Simulation summary

Formula, Method, Migration barrier [eV]
"boron diffusing along the Si²⁺–O–Si⁴⁺ bridge (across site 21, ∠Si–O–Si = 150°) in Si(001)/SiO2 interface model B", "HSE06 (CP2K, on relaxed structures, mesh: 3, test path: True)", 1.11
O–Si⁴⁺–O hop of Ge around site 79 (∠Si–O–Si = 137° and 138°) in model A of a-SiO2, "HSE06 (VASP, on relaxed structures, arrangements: 3, fock grid: Normal, test path: True)", 1.35
"H jump along Si(0)-Si(II)-O in model B of the Si(001)–SiO2 interface with a net charge of +1 (entry no. 20, Si-Si distance 2.36 Å, Si-O-Si angle 142°)", "HSE06 (VASP, on relaxed structures, arrangements: 3, test path: True)", 1.63
"Si jump at Si(110)/SiO2 (path Al→Si³⁺→O, Al replacing Si⁰, model E, entry 54, Si–Si = 2.30 Å, Si–O–Si = 146°)", "HSE06 (VASP, on a learned potential's structure, mesh: 2)", 3.58
"phosphorus diffusion via the Si⁰–Si²⁺–O pathway at the SiO2/Si(110) interface (model E, entry 30, d(Si–Si) = 2.35 Å, ∠Si–O–Si = 138°)", PET-MAD (a learned potential), 1.39
"O diffusion along the Si⁰–Si¹⁺–O pathway at the Si(111)/SiO2 interface (model E, entry 21, Si–Si bond length 2.38 Å, Si–O–Si bond angle 127°) under -1.5% strain", "r²SCAN (CP2K, relaxed, arrangements: 3, test path: True)", 5.16
"Si migration along the Si¹⁺–Ge–O path with Ge substituting for Si¹⁺ at the Si(111)/SiO2 interface (model A, entry 16, Si–Si = 2.30 Å, ∠Si–O–Si = 135°)", "r²SCAN (VASP, relaxed, arrangements: 3, force limit: 0.02, test path: True)", 2.36
"elementary diffusion step of selenium along O–Si(IV)–O at the SiO2/Si(001) interface with +0.1% applied strain (model A, around site 21, Si–O–Si bridge angles 144° and 139°)", "r²SCAN (VASP, relaxed, spin orbit: False, test path: True)", 0.4
"Cu in charge state +1 migrating along O-Si⁴⁺-O in amorphous SiO2 (model B, around site 70, Si-O-Si angles 132° and 141°)", "HSE06 (VASP, on relaxed structures, arrangements: 3, force limit: 0.04, mesh: 1, relaxer: hse06, test path: True)", 3.03
"Si diffusion across the Si³⁺-O-Si⁴⁺ bridge with its Si³⁺ replaced by N at the SiO2/Si(110) interface (model A, site 1, Si-O-Si bond angle 125°, strain -0.1%)", "HSE06 (VASP, on relaxed structures, arrangements: 3, mesh: 1, relaxer: hse06, test path: True)", 4.01
O–Si⁴⁺–O hop of Na around site 90 (∠Si–O–Si = 141° and 158°) in model A of a-SiO2, "HSE06 (VASP, on relaxed structures, arrangements: 3, test path: True)", 0.91
"S hopping along Si³⁺-O-Si⁴⁺ at a Si(110)/SiO2 interface, model B (across 26: Si-O-Si 138°)", "r²SCAN (VASP, relaxed, arrangements: 3, cutoff ev: 600, force limit: 0.015, mesh: 3)", 0.22
"As migration along the O–Ge–O path (Ge substituting for Si⁴⁺) at the Si(001)/SiO2 interface (model A, around site 28, Si–O–Si angles of 148° and 148°)", HSE06, 0.9
"B diffusion along the Si²⁺-O-Ge path with Ge on the Si⁴⁺ site (across 21, Si-O-Si bond angle 150°) in Si(001)/SiO2 interface model B at a strain of -1.2%", "HSE06 (VASP, on relaxed structures, hybrid on mesh: True)", 0
"gallium diffusing via Si⁰–Si³⁺–O at the SiO2/Si(110) interface (model A, entry 34, Si–Si bond length 2.42 Å, Si–O–Si bond angle 143°)", "HSE06 (CP2K, on relaxed structures, cutoff ry: 1600, force limit: 0.035, spin orbit: False, test path: True)", 1.68
a-SiO2 model B at a strain of +0.2% with C migrating along O-Si(IV)-O around site 100 (Si-O-Si = 140° and 138°), "HSE06 (VASP, on relaxed structures, arrangements: 3, test path: True)", 3.07
"Si diffusion via the O–Si⁴⁺–O path at the +3.2%-strained SiO2/Si(110) interface (model A, hop around site 8, ∠Si–O–Si = 129° and 153°)", "r²SCAN (CP2K, relaxed, force limit: 0.5, mesh: 1)", 0.54
"Sb migrating along the Si⁰–Si³⁺–O path at the Si(001)/SiO2 interface (model A, entry 1, Si–Si distance 2.39 Å, Si–O–Si angle 118°) under -0.5% strain", HSE06, 0.91
"germanium diffusion via the Si¹⁺-O-C pathway with C on the Si²⁺ site in Si(110)/SiO2 interface model A (across path 10, ∠Si-O-Si = 139°) at a strain of +4.2%", "r²SCAN (VASP, relaxed, force limit: 0.015, mesh: 3, spin orbit: False)", 1.48
"O→Si⁴⁺→O hop of F around site 33 in a-SiO2 model E (net charge -1, Si-O-Si bond angles of 121° and 164°)", "HSE06 (CP2K, on relaxed structures, mesh: 1)", 2.34
"As hopping along Se(for Si⁰)-Si³⁺-O at a Si(110)/SiO2 interface, model B (entry 27: Si-Si 2.42 Å, Si-O-Si 133°) at -1.2% strain", "r²SCAN (CP2K, relaxed, arrangements: 3, spin orbit: False)", 2.38
"P hopping along O-Ge(for Si⁴⁺)-O at a Si(001)/SiO2 interface, model A (around 28: Si-O-Si 148° and 148°)", "HSE06 (VASP, on a learned potential's structure, hybrid on mesh: True, mesh: 2, spin orbit: False)", 1.61
"Se hopping along Si⁴⁺-N(for O)-Si⁴⁺ in amorphous SiO2, model A (across 1: Si-O-Si 119°) at -2.1% strain", "HSE06 (VASP, on a learned potential's structure)", 0.3
"F migration along Ge–O–Si³⁺ (Ge on a Si³⁺ site) at the Si(110)/SiO2 interface in charge state -1 (model D, across bridge 13, Si–O–Si angle 137°)", "HSE06 (VASP, on relaxed structures, arrangements: 3, mesh: 3, test path: True)", 1.80